Simulation summary

non-crystalline Ga-Zn oxide of metal composition Ga:Zn = 5:1, Ga atom (neighbours O at 1.80, 1.83 and 1.89 Å; nearest metal Ga at 2.74 Å; 1.8 Å from the defect) with the most spin in its sphere at an O vacancy holding one H (charge 0; as H on metal; the missing O was bonded to 3 Ga; nearest metals Ga at 1.6 Å, Ga at 1.8 Å, Ga at 2.0 Å, Ga at 3.5 Å and Ga at 3.5 Å) by r²SCAN (remark: a learned potential made the glass; the structure isn't a minimum in HSE06; this form is never the stable one in HSE06) -> s contribution to the local spin moment in the PAW sphere 0.077 electrons, p-orbital spin population in the atom's PAW sphere 0.106 electrons, d component of the site-projected spin magnetisation (PAW sphere) 0.010 electrons
non-crystalline In-Zn oxide of metal composition In:Zn = 1:1, In atom (neighbours O at 2.10, 2.16, 2.17, 2.20 and 2.21 Å; nearest metal Zn at 3.05 Å; 2.19 Å from the defect) at an O vacancy (charge +1; the missing O was bonded to 3 In; nearest metals In at 2.2 Å, In at 2.2 Å, In at 2.4 Å, Zn at 3.2 Å and Zn at 3.4 Å) by HSE06 on r²SCAN geometries (remark: a learned potential made the glass; it may ionize in a larger cell; this form is never the stable one in HSE06) -> s contribution to the local spin moment in the PAW sphere 0.038 electrons, p-orbital spin population in the atom's PAW sphere 0.025 electrons, d component of the site-projected spin magnetisation (PAW sphere) 0.006 electrons
a-InGaZnO (In:Ga:Zn = 1:1:2), O atom (neighbours Ga at 1.83 Å (which has 4 O), Ga at 1.90 Å (4 O), Zn at 1.92 Å (3 O); 2.69 Å from the defect) at an O vacancy holding two H (charge +1; as two H on metals; the missing O was bonded to 1 Ga and 2 Zn; nearest metals Ga at 1.9 Å, Zn at 2.0 Å, Zn at 2.2 Å, Zn at 3.2 Å and Ga at 3.3 Å) by r²SCAN (remark: a learned potential made the glass; the structure isn't a minimum in HSE06; this form is never the stable one in HSE06) -> s contribution to the local spin moment in the PAW sphere 0.001 electrons, p-orbital spin population in the atom's PAW sphere 0.060 electrons
InGaZnO4 (amorphous, low density, 5.24 g/cm³), In atom (neighbours O at 2.05, 2.08, 2.19, 2.19 and 2.20 Å; nearest metal Zn at 3.03 Å; 4.69 Å from the defect) at an O vacancy (charge +1; the missing O was bonded to 2 Ga and 1 Zn; nearest metals Ga at 1.8 Å, Zn at 2.1 Å, Ga at 2.5 Å, In at 3.4 Å and In at 3.7 Å) by HSE06 on r²SCAN geometries (remark: a learned potential made the glass; this form is never the stable one in HSE06) -> s contribution to the local spin moment in the PAW sphere 0.001 electrons, p-orbital spin population in the atom's PAW sphere 0.000 electrons, d component of the site-projected spin magnetisation (PAW sphere) 0.001 electrons
a-InGaZnO (In:Ga:Zn = 2:1:1), O atom (neighbours In at 2.17 Å (which has 5 O), In at 2.22 Å (6 O), In at 2.27 Å (6 O), In at 2.28 Å (6 O); 4.55 Å from the defect) at an O vacancy holding one H (charge 0; as H on metal; the missing O was bonded to 1 In, 1 Ga and 1 Zn; nearest metals Zn at 2.0 Å, Ga at 2.2 Å, In at 2.2 Å, Ga at 3.0 Å and Zn at 3.5 Å) by r²SCAN (remark: a learned potential made the glass; the structure isn't a minimum in HSE06; it may ionize in a larger cell; this form is never the stable one in HSE06) -> s contribution to the local spin moment in the PAW sphere 0.003 electrons, p-orbital spin population in the atom's PAW sphere 0.031 electrons
non-crystalline Ga-Zn oxide of metal composition Ga:Zn = 1:5, Zn atom (neighbours O at 1.95, 2.00, 2.01 and 2.02 Å; nearest metal Ga at 2.84 Å; 4.79 Å from the defect) at an O vacancy (charge +1; the missing O was bonded to 1 Ga and 2 Zn; nearest metals Ga at 1.7 Å, Zn at 1.9 Å, Zn at 2.3 Å, Zn at 3.3 Å and Zn at 3.6 Å) by HSE06 on r²SCAN geometries (remark: a learned potential made the glass; the structure isn't a minimum in HSE06; this form is never the stable one in HSE06) -> s contribution to the local spin moment in the PAW sphere 0.002 electrons, p-orbital spin population in the atom's PAW sphere 0.002 electrons, d component of the site-projected spin magnetisation (PAW sphere) 0.002 electrons
amorphous In-Ga-Zn oxide (In:Ga:Zn = 1:3:2), Ga atom (neighbours O at 1.81, 1.83 and 1.86 Å; nearest metal Zn at 2.82 Å; 1.77 Å from the defect) with the most spin in its sphere at an O vacancy (charge +1; the missing O was bonded to 2 Ga and 1 Zn; nearest metals Ga at 1.8 Å, Ga at 1.8 Å, Zn at 2.1 Å, Ga at 2.9 Å and Zn at 3.5 Å) by HSE06 on r²SCAN geometries (remark: a learned potential made the glass; this form is never the stable one in HSE06) -> s contribution to the local spin moment in the PAW sphere 0.050 electrons, p-orbital spin population in the atom's PAW sphere 0.079 electrons, d component of the site-projected spin magnetisation (PAW sphere) 0.010 electrons
a-InGaZnO (In:Ga:Zn = 1:2:1), O atom (neighbours Ga at 1.85 Å (which has 4 O), In at 2.03 Å (4 O), In at 2.13 Å (5 O); 5.2 Å from the defect) at an O vacancy holding one H (charge 0; as H on metal; the missing O was bonded to 1 In and 2 Ga; nearest metals Ga at 1.9 Å, In at 2.1 Å, Ga at 2.6 Å, Zn at 2.7 Å and In at 3.3 Å) by LAK on r²SCAN geometries (remark: a learned potential made the glass; this form is never the stable one in HSE06) -> s contribution to the local spin moment in the PAW sphere 0.003 electrons, p-orbital spin population in the atom's PAW sphere 0.043 electrons
non-crystalline In-Zn oxide of metal composition In:Zn = 1:5, Zn atom (neighbours O at 1.95, 2.00, 2.02 and 2.02 Å; nearest metal Zn at 2.74 Å; 2.42 Å from the defect) at interstitial H (charge 0; as H on metal; nearest metals Zn at 1.7 Å, Zn at 1.7 Å, Zn at 2.4 Å, Zn at 2.7 Å and Zn at 2.8 Å) by r²SCAN (remark: a learned potential made the glass; this form is never the stable one in HSE06) -> s contribution to the local spin moment in the PAW sphere -0.002 electrons, p-orbital spin population in the atom's PAW sphere -0.002 electrons, d component of the site-projected spin magnetisation (PAW sphere) 0.001 electrons
amorphous In-Ga-Zn oxide (In:Ga:Zn = 2:3:1), Zn atom (neighbours O at 1.95, 2.00, 2.01 and 2.03 Å; nearest metal Zn at 2.71 Å; 4.12 Å from the defect) at an O vacancy (charge +1; the missing O was bonded to 1 In and 2 Ga; nearest metals Ga at 1.8 Å, In at 2.1 Å, Ga at 2.6 Å, Ga at 3.4 Å and Ga at 3.7 Å) by HSE06 on r²SCAN geometries (remark: a learned potential made the glass; this form is never the stable one in HSE06) -> s contribution to the local spin moment in the PAW sphere 0.002 electrons, p-orbital spin population in the atom's PAW sphere 0.001 electrons, d component of the site-projected spin magnetisation (PAW sphere) 0.000 electrons
amorphous In-Ga-Zn oxide (In:Ga:Zn = 1:4:1), Ga atom (neighbours O at 1.81, 1.88, 1.93 and 1.95 Å; H at 2.13 Å; nearest metal Ga at 2.86 Å; 2.13 Å from the defect) at interstitial H (charge 0; as H on metal; nearest metals Zn at 1.7 Å, Ga at 2.1 Å, Ga at 2.6 Å, Ga at 2.7 Å and Ga at 3.1 Å) by LAK on r²SCAN geometries (remark: a learned potential made the glass; this form is never the stable one in HSE06) -> s contribution to the local spin moment in the PAW sphere -0.005 electrons, p-orbital spin population in the atom's PAW sphere -0.004 electrons, d component of the site-projected spin magnetisation (PAW sphere) 0.006 electrons
a-InGaZnO (In:Ga:Zn = 3:1:2), In atom (neighbours O at 2.12, 2.14, 2.17, 2.19, 2.25 and 2.36 Å; nearest metal Zn at 3.02 Å; 3.52 Å from the defect) at interstitial H (charge 0; as H on metal; nearest metals Zn at 1.7 Å, Zn at 1.9 Å, In at 2.7 Å, Ga at 3.1 Å and In at 3.3 Å) by r²SCAN (remark: a learned potential made the glass; the structure isn't a minimum in HSE06; this form is never the stable one in HSE06) -> s contribution to the local spin moment in the PAW sphere -0.001 electrons, p-orbital spin population in the atom's PAW sphere -0.001 electrons, d component of the site-projected spin magnetisation (PAW sphere) 0.000 electrons
non-crystalline Ga-Zn oxide of metal composition Ga:Zn = 1:1, O atom (neighbours Zn at 1.97 Å (which has 4 O), Ga at 1.99 Å (3 O), Ga at 2.01 Å (4 O), Zn at 2.11 Å (4 O); 4.8 Å from the defect) at an O vacancy holding one H (charge 0; as H on metal; the missing O was bonded to 2 Ga and 1 Zn; nearest metals Ga at 1.8 Å, Zn at 2.0 Å, Ga at 2.9 Å, Zn at 3.0 Å and Zn at 3.1 Å) by HSE06 on r²SCAN geometries (remark: a learned potential made the glass; this form is never the stable one in HSE06) -> s contribution to the local spin moment in the PAW sphere 0.008 electrons, p-orbital spin population in the atom's PAW sphere 0.054 electrons
amorphous In-Ga-Zn oxide (In:Ga:Zn = 5:1:6), Ga atom (neighbours O at 1.80, 1.85, 1.91 and 1.93 Å; nearest metal In at 3.02 Å; 1.91 Å from the defect) at an O vacancy (charge +1; the missing O was bonded to 1 In, 1 Ga and 2 Zn; nearest metals Ga at 1.9 Å, In at 2.0 Å, Zn at 2.0 Å, Zn at 2.8 Å and Zn at 2.9 Å) by r²SCAN (remark: a learned potential made the glass; it may ionize in a larger cell; this form is never the stable one in HSE06) -> s contribution to the local spin moment in the PAW sphere 0.007 electrons, p-orbital spin population in the atom's PAW sphere 0.014 electrons, d component of the site-projected spin magnetisation (PAW sphere) 0.009 electrons
Ga2O3 (amorphous), O atom (neighbours Ga at 1.84 Å (which has 4 O), Ga at 1.91 Å (3 O), Ga at 1.91 Å (5 O); 2.94 Å from the defect) at an O vacancy (charge +1; the missing O was bonded to 3 Ga; nearest metals Ga at 1.7 Å, Ga at 2.3 Å, Ga at 3.1 Å, Ga at 3.3 Å and Ga at 3.6 Å) by r²SCAN (remark: a learned potential made the glass; this form is never the stable one in HSE06) -> s contribution to the local spin moment in the PAW sphere 0.007 electrons, p-orbital spin population in the atom's PAW sphere 0.047 electrons
non-crystalline Ga-Zn oxide of metal composition Ga:Zn = 2:1, O atom (neighbours Ga at 1.84 Å (which has 3 O), Zn at 1.92 Å (4 O), Ga at 2.18 Å (5 O); 2.02 Å from the defect) at an O vacancy holding one H (charge 0; as H on metal; the missing O was bonded to 2 Ga and 1 Zn; nearest metals Zn at 1.8 Å, Ga at 1.8 Å, Ga at 2.4 Å, Ga at 3.0 Å and Ga at 3.3 Å) by LAK on r²SCAN geometries (remark: a learned potential made the glass; this form is never the stable one in HSE06) -> s contribution to the local spin moment in the PAW sphere 0.009 electrons, p-orbital spin population in the atom's PAW sphere 0.119 electrons